Simulation summary

HSE06 run on a Ga dangling bond (backed by two Sb and one O) near the interface of Al2O3 on Ga-terminated GaSb(001), 0.0 Å into the GaSb from interface 1, the upper cation-terminated (001) face of GaSb against Al2O3 (remark: one site in one model; a metastable level; this method failed its lab check on Si and SiC) finished: ε(+1/0) − E_VBM, GaSb = 0.45 eV, ε(0/-1) − E_VBM, GaSb = 0.28 eV